Computed values

formula	case	method	remark	result
bare tetragonal SrTiO3(001), SrO-ended	ordered monolayer of the sulfonic acid C12H26O3S (R-SO3H → RSO3* + H*, R = dodecyl, H* on a surface anion)	r2SCAN+rVV10 on rev-vdW-DF2 geometries	this kind of calculation missed its lab check	coverage Γ of lowest E per molecule (tested at 2.2, 3.3 and 4.95) 2.20 molecules/nm²
(111) face of bare aluminum	ordered monolayer of the alcohol C10H5F17O (R-OH → RO* + ½ H2, R = 1H,1H,2H,2H-perfluorodecyl)	optB88-vdW on rev-vdW-DF2 geometries	this kind of calculation missed its lab check	coverage Γ of lowest E per molecule (tested at 2.42, 2.9 and 3.63) 2.42 molecules/nm²
H-terminated Ge(111) (one H per surface Ge atom)	ordered monolayer of the alkyne C14H26 (Ge-H* + R-C≡CH → Ge-CH=CHR*, R = dodecyl)	BEEF-vdW on rev-vdW-DF2 geometries	this kind of calculation missed its lab check	energetically most favourable coverage on a per-molecule basis, of 3.61 and 4.81 4.81 molecules/nm²
clean RuO2(110) surface	ordered monolayer of the alcohol C8H18O (R-OH → RO* + H*, R = octyl, H* on a surface anion)	optB88-vdW on rev-vdW-DF2 geometries	this kind of calculation missed its lab check; r2SCAN+rVV10's magnetism here may be an artefact; at one density or more, protons moved, so the layer isn't quite the equation's product; at one density or more, without spin, though the layer may be magnetic	coverage Γ of lowest E per molecule (tested at 2.55, 3.4 and 5.1) 2.55 molecules/nm²
bare rutile GeO2(110)	ordered monolayer of the thiol C8H18S (R-SH → RS* + H*, R = octyl, H* on a surface anion)	r2SCAN+rVV10 on rev-vdW-DF2 geometries	this kind of calculation missed its lab check; sensitive to the slab's thickness; at one density or more, not every molecule is bonded to the surface; at one density or more, protons moved, so the layer isn't quite the equation's product	coverage Γ of lowest E per molecule (tested at 2.8, 3.74 and 4.2) 2.80 molecules/nm²
bare Pd(111)	ordered monolayer of the carboxylic acid C9H18O2 (R-COOH → RCOO* + ½ H2, R = octyl)	rev-vdW-DF2	this kind of calculation missed its lab check; r2SCAN+rVV10's magnetism here may be an artefact	coverage Γ of lowest E per molecule (tested at 3.81, 4.36 and 5.09) 3.81 molecules/nm²
bare RuAl(110)	ordered monolayer of the phosphonic acid C6H6F9O3P (R-PO(OH)2 → RPO3H* + ½ H2, R = 1H,1H,2H,2H-perfluorohexyl)	rev-vdW-DF2	this kind of calculation missed its lab check; r2SCAN+rVV10's magnetism here may be an artefact	coverage Γ of lowest E per molecule (tested at 2.28, 2.66 and 3.19) 3.19 molecules/nm²
(110) face of bare niobium	ordered monolayer of the carboxylic acid C5H10O2 (R-COOH → RCOO* + ½ H2, R = butyl)	rev-vdW-DF2	this kind of calculation missed its lab check; at one density or more, a carboxylate has bent over, and binds through its carbon too	coverage Γ of lowest E per molecule (tested at 3.72, 4.34 and 5.21) 3.72 molecules/nm²
hydroxylated rutile SnO2(110), with 4.7 terminal OH and 4.7 bridging OH per nm²	ordered monolayer of the silanetriol C6H8O3Si (O-H* + R-Si(OH)3 → O-Si(OH)2R* + H2O, R = phenyl)	rev-vdW-DF2	this kind of calculation missed its lab check; sensitive to the slab's thickness; the silanes aren't cross-linked; at one density or more, includes a rearrangement of the surface	energetically most favourable coverage on a per-molecule basis, of 3.11 and 4.66 3.11 molecules/nm²
(111) face of bare nickel	ordered monolayer of the thiol C11H25NS (R-SH → RS* + ½ H2, R = 11-aminoundecyl)	rev-vdW-DF2	this kind of calculation missed its lab check	coverage Γ of lowest E per molecule (tested at 3.85, 4.81 and 5.5) 5.50 molecules/nm²
bare GaN(10-10)	ordered monolayer of the carboxylic acid C12H22O2 (R-COOH → RCOO* + H*, R = undec-10-enyl, H* on a surface anion)	BEEF-vdW on rev-vdW-DF2 geometries	this kind of calculation missed its lab check	coverage Γ of lowest E per molecule (tested at 2.43, 3.04 and 4.06) 2.43 molecules/nm²
(110) face of bare tantalum	ordered monolayer of the carboxylic acid C12H25NO2 (R-COOH → RCOO* + ½ H2, R = 11-aminoundecyl)	optB88-vdW on rev-vdW-DF2 geometries	this kind of calculation missed its lab check; at one density or more, a carboxylate has bent over, and binds through its carbon too	coverage Γ of lowest E per molecule (tested at 3.72, 4.35 and 5.21) 3.72 molecules/nm²
(111) face of bare silver	ordered monolayer of the alkyne C10H18 (R-C≡CH → RCC* + ½ H2, R = octyl)	BEEF-vdW on rev-vdW-DF2 geometries	this kind of calculation missed its lab check	coverage Γ of lowest E per molecule (tested at 3.97, 4.63 and 5.56) 5.56 molecules/nm²
bare Au(111)	ordered monolayer of the amine C12H27N (R-NH2 → RNH2*, R = dodecyl)	r2SCAN+rVV10 on rev-vdW-DF2 geometries	this kind of calculation missed its lab check; without the herringbone reconstruction; at one density or more, not every molecule is bonded to the surface	coverage Γ of lowest E per molecule (tested at 3.92, 4.58 and 5.49) 5.49 molecules/nm²
clean θ-TaN(0001) slab terminated in Ta	ordered monolayer of the amine C10H6F17N (R-NH2 → RNH2*, R = 1H,1H,2H,2H-perfluorodecyl)	optB88-vdW on rev-vdW-DF2 geometries	this kind of calculation missed its lab check	coverage Γ of lowest E per molecule (tested at 2.69, 3.36 and 3.84) 3.36 molecules/nm²
clean TiO2 anatase (101)	ordered monolayer of the carboxylic acid C7HF5O2 (R-COOH → RCOO* + H*, R = pentafluorophenyl, H* on a surface anion)	BEEF-vdW on rev-vdW-DF2 geometries	this kind of calculation missed its lab check	coverage Γ of lowest E per molecule (tested at 2.07, 2.58 and 3.45) 2.58 molecules/nm²
clean TiN(100) surface	ordered monolayer of the amine C4H11N (R-NH2 → RNH2*, R = butyl)	optB88-vdW on rev-vdW-DF2 geometries	this kind of calculation missed its lab check	coverage Γ of lowest E per molecule (tested at 3.2, 3.74 and 4.48) 3.20 molecules/nm²
hydroxylated α-quartz SiO2(0001) (9.7 geminal silanols/nm²)	ordered monolayer of the silanetriol C11H27NO3Si (O-H* + R-Si(OH)3 → O-Si(OH)2R* + H2O, R = 11-aminoundecyl)	optB88-vdW on rev-vdW-DF2 geometries	this kind of calculation missed its lab check; the silanes aren't cross-linked; at one density or more, includes a rearrangement of the surface	energetically most favourable coverage on a per-molecule basis, of 3.25 and 4.87 4.87 molecules/nm²
(0001) face of 4H-SiC fully covered with OH, one on each surface Si atom	ordered monolayer of the aminosilane C10H12F5NSi (O-H* + R-SiMe2(NMe2) → O-SiMe2R* + HNMe2, R = pentafluorophenyl)	optB88-vdW on rev-vdW-DF2 geometries	this kind of calculation missed its lab check; on the hexagonally stacked one of this polytype's two terraces	coverage Γ of lowest E per molecule (tested at 2.04, 2.44 and 3.05) 2.04 molecules/nm²
diamond(111), with one H on each top C atom	ordered monolayer of the alkyne C14H26 (C-H* + R-C≡CH → C-CH=CHR*, R = dodecyl)	BEEF-vdW on rev-vdW-DF2 geometries	this kind of calculation missed its lab check	coverage Γ of lowest E per molecule (tested at 3.65, 4.56 and 5.21) 3.65 molecules/nm²
hydroxylated α-Al2O3(1-102) (terminal OH: 4.1 per nm², bridging OH: 4.1 per nm²)	ordered monolayer of the aminosilane C10H17NSi (O-H* + R-SiMe2(NMe2) → O-SiMe2R* + HNMe2, R = phenyl)	rev-vdW-DF2	this kind of calculation missed its lab check	energetically most favourable coverage on a per-molecule basis, of 2.05 and 2.74 2.05 molecules/nm²
bare wurtzite ZnO(10-10)	ordered monolayer of the carboxylic acid C7HF5O2 (R-COOH → RCOO* + H*, R = pentafluorophenyl, H* on a surface anion)	r2SCAN+rVV10 on rev-vdW-DF2 geometries	this kind of calculation missed its lab check	coverage Γ of lowest E per molecule (tested at 2.39, 2.98 and 3.98) 2.39 molecules/nm²
(111) face of bare rhodium	ordered monolayer of the carboxylic acid C8H8O2 (R-COOH → RCOO* + ½ H2, R = benzyl)	BEEF-vdW on rev-vdW-DF2 geometries	this kind of calculation missed its lab check	coverage Γ of lowest E per molecule (tested at 3.22, 4.02 and 4.6) 3.22 molecules/nm²
bare β-Mo2N(001)	ordered monolayer of the carboxylic acid C13H26O2 (R-COOH → RCOO* + ½ H2, R = dodecyl)	optB88-vdW on rev-vdW-DF2 geometries	this kind of calculation missed its lab check; r2SCAN+rVV10's magnetism here may be an artefact	energetically most favourable coverage on a per-molecule basis, of 3.69 and 5.54 5.54 molecules/nm²
clean MgO(100) surface	ordered monolayer of the amine C4H11N (R-NH2 → RNH2*, R = butyl)	BEEF-vdW on rev-vdW-DF2 geometries	this kind of calculation missed its lab check	coverage Γ of lowest E per molecule (tested at 3.25, 3.79 and 4.55) 4.55 molecules/nm²
bare ZrN(100)	ordered monolayer of the carboxylic acid C19H38O2 (R-COOH → RCOO* + ½ H2, R = octadecyl)	optB88-vdW on rev-vdW-DF2 geometries	this kind of calculation missed its lab check	coverage Γ of lowest E per molecule (tested at 3.18, 3.82 and 4.77) 3.82 molecules/nm²
clean (001) surface of monoclinic ZrO2	ordered monolayer of the carboxylic acid C11H5F17O2 (R-COOH → RCOO* + H*, R = 1H,1H,2H,2H-perfluorodecyl, H* on a surface anion)	r2SCAN+rVV10 on rev-vdW-DF2 geometries	this kind of calculation missed its lab check; at one density or more, includes a rearrangement of the surface	coverage Γ of lowest E per molecule (tested at 1.86, 2.48 and 3.73) 1.86 molecules/nm²
bare NiAl(110)	ordered monolayer of the phosphonic acid C4H11O3P (R-PO(OH)2 → RPO3H* + ½ H2, R = butyl)	BEEF-vdW on rev-vdW-DF2 geometries	this kind of calculation missed its lab check	energetically most favourable coverage on a per-molecule basis, of 3.46 and 4.33 4.33 molecules/nm²
bare monoclinic HfO2(001)	ordered monolayer of the phosphonic acid C7H9O3P (R-PO(OH)2 → RPO3H* + H*, R = benzyl, H* on a surface anion)	BEEF-vdW on rev-vdW-DF2 geometries	this kind of calculation missed its lab check; at one density or more, includes a rearrangement of the surface; at one density or more, protons moved, so the layer isn't quite the equation's product	energetically most favourable coverage on a per-molecule basis, of 2.53 and 3.79 2.53 molecules/nm²
H-terminated Si(110) (one H per surface Si atom)	ordered monolayer of the alkyne C8H6 (Si-H* + R-C≡CH → Si-CH=CHR*, R = phenyl)	optB88-vdW on rev-vdW-DF2 geometries	this kind of calculation missed its lab check	energetically most favourable coverage on a per-molecule basis, of 3.19 and 4.79 4.79 molecules/nm²
(0001) face of bare titanium	ordered monolayer of the thiol C18H38S (R-SH → RS* + ½ H2, R = octadecyl)	rev-vdW-DF2	this kind of calculation missed its lab check; r2SCAN+rVV10's magnetism here may be an artefact; at one density or more, without spin, though the layer may be magnetic	coverage Γ of lowest E per molecule (tested at 3.85, 4.49 and 5.39) 3.85 molecules/nm²
clean TiC(100) surface	ordered monolayer of the thiol C10H5F17S (R-SH → RS* + ½ H2, R = 1H,1H,2H,2H-perfluorodecyl)	r2SCAN+rVV10 on rev-vdW-DF2 geometries	this kind of calculation missed its lab check	coverage Γ of lowest E per molecule (tested at 2.68, 3.06 and 3.57) 2.68 molecules/nm²